Calculated properties

pyroxene NaGe₂VO₆ by r²SCAN -> max. atomic moment 1.50 μB, magnetic polarization J 0.00 T, energetic preference for ferromagnetism over the lowest-lying alternative ordering -6 meV per magnetic atom
stannite Cu2CdSnS4 [I-42m] by r²SCAN -> electron-phonon coupling strength calculated with r2SCAN at a hole concentration of 0.05 per atom 0.101, r2SCAN ω_ln for hole doping of 0.05 per atom 12.1 meV, anisotropic T_c at a doping of 0.05 holes per atom (r2SCAN) 0.0 K, SC transition temperature (r2SCAN, hole-doped, 0.05 h⁺/atom) 0.0 K
Sc2OSe2 [C2/m] by r²SCAN -> lattice contribution to the thermal conductivity along a at 300 K (Boltzmann transport, r2SCAN functional) 5.92 W/m·K, b-axis lattice thermal conductivity at 300 K from the Boltzmann transport equation with r2SCAN 10.72 W/m·K, lattice thermal conductivity along the c axis at 300 K (BTE, r2SCAN) 4.25 W/m·K, MFP below which phonons contribute 50% of κ_lat at 300 K (r²SCAN, BTE) 34.8 nm, isotropic average of the lattice thermal conductivity tensor at 300 K without isotopic disorder (phonon Boltzmann equation, r2SCAN meta-GGA) 7.25 W/m·K, τ_4ph⁻¹/τ_tot⁻¹ for heat-carrying modes (r2SCAN-BTE, T = 300 K) 7.8 %
rock-salt MgS [Fm-3m] by r²SCAN's bands fitted to HSE06's (with spin-orbit coupling) -> HSE06 band gap of the underlying bands, including spin–orbit coupling 3.79 eV
TiGeO4 [P-421m] by r²SCAN -> modulus of rigidity (G) 131 GPa, modulus of elasticity 333 GPa
CdHgMg₂Te₄ [I-42m] by r²SCAN+rVV10 -> mass density 5.30 g/cm³, decomposition energy ΔE_d (compound minus competing phases) 8 meV/atom, cohesive energy per atom 2.62 eV per atom
InSrON [Pca2₁] by HSE06 -> net magnetic moment μ 0.00 μB/atom
ilmenite NaBiO3 [R-3] by AMSET (on r²SCAN's bands) -> μ_n (photodiode) 69.1 cm2/V·s, photodiode hole mobility μ_h 1.1 cm2/V·s